Calculated properties

Crystal  System  Theory  Remark  Result
two-atom system of uncharged Te and Ta in free space  lowest electronic state found, unrestricted calculation  scalar-relativistic r2SCAN  -  N↑ − N↓ at 0.5 Å separation 3; N↑ − N↓ at 0.6 Å separation 1; N↑ − N↓ at 0.7 Å separation 1; N↑ − N↓ at 0.8 Å separation 1; N↑ − N↓ at 0.9 Å separation 1; N↑ − N↓ at 1 Å separation 1
two-atom system of uncharged Zn and W in free space  lowest electronic state found, unrestricted calculation  scalar-relativistic PBE0  unlike r2SCAN's  N↑ − N↓ at 1.3 Å separation 2
two-atom system of uncharged Mn and Kr in free space  lowest electronic state found, unrestricted calculation  scalar-relativistic MP2  less sure, as one determinant describes the pair poorly; unlike r2SCAN's  N↑ − N↓ at 1.5 Å separation 5
two-atom system of uncharged N and Lu in free space  lowest electronic state found, unrestricted calculation  scalar-relativistic CCSD(T)  unlike r2SCAN's  N↑ − N↓ at 1.6 Å separation 2
an isolated pair of neutral O and Tc atoms  lowest electronic state found, spin-unrestricted  scalar-relativistic Hartree-Fock  unlike r2SCAN's  N↑ − N↓ at 1.4 Å separation 5
two-atom system of uncharged He and Y in free space  lowest electronic state found, unrestricted calculation  scalar-relativistic r2SCAN  spin-contaminated, so the true ground state's may differ  N↑ − N↓ at 1.1 Å separation 1; N↑ − N↓ at 1.2 Å separation 1; N↑ − N↓ at 1.3 Å separation 1; N↑ − N↓ at 1.4 Å separation 1; N↑ − N↓ at 1.5 Å separation 1; N↑ − N↓ at 1.6 Å separation 1
two-atom system of uncharged Sc and Nb in free space  lowest electronic state found, unrestricted calculation  scalar-relativistic Hartree-Fock  unlike r2SCAN's  N↑ − N↓ at 2 Å separation 4
two-atom system of uncharged V and Lu in free space  lowest electronic state found, unrestricted calculation  scalar-relativistic r2SCAN  -  N↑ − N↓ at 0.3 Å separation 0.00; N↑ − N↓ at 0.35 Å separation 0.00; N↑ − N↓ at 0.4 Å separation 0.00; N↑ − N↓ at 0.45 Å separation 0.00; N↑ − N↓ at 0.5 Å separation 0.00; N↑ − N↓ at 0.6 Å separation 0.00
two-atom system of uncharged C and Al in free space  lowest electronic state found, unrestricted calculation  scalar-relativistic CCSD(T)  unlike r2SCAN's  N↑ − N↓ at 1.5 Å separation 3
two-atom system of uncharged Li and Os in free space  lowest electronic state found, unrestricted calculation  scalar-relativistic r2SCAN  -  N↑ − N↓ at 0.4 Å separation 1; N↑ − N↓ at 0.45 Å separation 1; N↑ − N↓ at 0.5 Å separation 1; N↑ − N↓ at 0.6 Å separation 1; N↑ − N↓ at 0.7 Å separation 1; N↑ − N↓ at 0.8 Å separation 1
two-atom system of uncharged Nb and Ir in free space  lowest electronic state found, unrestricted calculation  scalar-relativistic r2SCAN  -  N↑ − N↓ at 1 Å separation 2; N↑ − N↓ at 1.1 Å separation 2; N↑ − N↓ at 1.3 Å separation 2; N↑ − N↓ at 1.4 Å separation 2; N↑ − N↓ at 1.5 Å separation 2; N↑ − N↓ at 1.6 Å separation 2
two-atom system of uncharged Cr and Sr in free space  lowest electronic state found, unrestricted calculation  scalar-relativistic r2SCAN  -  N↑ − N↓ at 0.25 Å separation 0.00; N↑ − N↓ at 0.3 Å separation 0.00; N↑ − N↓ at 0.35 Å separation 4; N↑ − N↓ at 0.4 Å separation 4; N↑ − N↓ at 0.45 Å separation 4; N↑ − N↓ at 0.5 Å separation 0.00
two-atom system of uncharged Be and Y in free space  lowest electronic state found, unrestricted calculation  scalar-relativistic r2SCAN  -  N↑ − N↓ at 1.4 Å separation 1; N↑ − N↓ at 1.5 Å separation 1; N↑ − N↓ at 1.6 Å separation 1; N↑ − N↓ at 1.8 Å separation 1; N↑ − N↓ at 2 Å separation 3; N↑ − N↓ at 2.2 Å separation 3
two-atom system of uncharged Rb and Cs in free space  lowest electronic state found, unrestricted calculation  scalar-relativistic PBE0  unlike r2SCAN's  N↑ − N↓ at 0.6 Å separation 4; N↑ − N↓ at 1.3 Å separation 2
two-atom system of uncharged He and Lu in free space  lowest electronic state found, unrestricted calculation  scalar-relativistic r2SCAN  -  N↑ − N↓ at 0.6 Å separation 1; N↑ − N↓ at 0.7 Å separation 1; N↑ − N↓ at 0.8 Å separation 1; N↑ − N↓ at 0.9 Å separation 1; N↑ − N↓ at 1 Å separation 1; N↑ − N↓ at 1.1 Å separation 1
two-atom system of uncharged B and Kr in free space  lowest electronic state found, unrestricted calculation  scalar-relativistic r2SCAN  -  N↑ − N↓ at 2.6 Å separation 1; N↑ − N↓ at 2.8 Å separation 1; N↑ − N↓ at 3 Å separation 1
two-atom system of uncharged Ta and Os in free space  lowest electronic state found, unrestricted calculation  scalar-relativistic ωB97M-V  unlike r2SCAN's  N↑ − N↓ at 0.6 Å separation 3; N↑ − N↓ at 0.9 Å separation 1
two-atom system of uncharged He and Hf in free space  lowest electronic state found, unrestricted calculation  scalar-relativistic r2SCAN  -  N↑ − N↓ at 0.8 Å separation 2; N↑ − N↓ at 0.9 Å separation 2; N↑ − N↓ at 1 Å separation 2; N↑ − N↓ at 1.1 Å separation 2; N↑ − N↓ at 1.2 Å separation 2; N↑ − N↓ at 1.3 Å separation 2
two-atom system of uncharged Pd and Xe in free space  lowest electronic state found, unrestricted calculation  scalar-relativistic MP2  unlike r2SCAN's  N↑ − N↓ at 0.5 Å separation 0.00
two-atom system of uncharged Na and Bi in free space  lowest electronic state found, unrestricted calculation  scalar-relativistic r2SCAN  -  N↑ − N↓ at 2.4 Å separation 2; N↑ − N↓ at 2.6 Å separation 2
two-atom system of uncharged Nb and Ru in free space  lowest electronic state found, unrestricted calculation  scalar-relativistic r2SCAN  -  N↑ − N↓ at 1.4 Å separation 1; N↑ − N↓ at 1.5 Å separation 1; N↑ − N↓ at 1.8 Å separation 1
two-atom system of uncharged Ca and In in free space  lowest electronic state found, unrestricted calculation  scalar-relativistic Hartree-Fock  unlike r2SCAN's  N↑ − N↓ at 0.45 Å separation 3; N↑ − N↓ at 1.3 Å separation 3; N↑ − N↓ at 1.4 Å separation 3
an isolated pair of neutral Sr and Bi atoms  lowest electronic state found, spin-unrestricted  scalar-relativistic CCSD(T)  unlike r2SCAN's  N↑ − N↓ at 0.45 Å separation 7
two-atom system of uncharged Se and Xe in free space  lowest electronic state found, unrestricted calculation  scalar-relativistic LDA  unlike r2SCAN's  N↑ − N↓ at 0.45 Å separation 2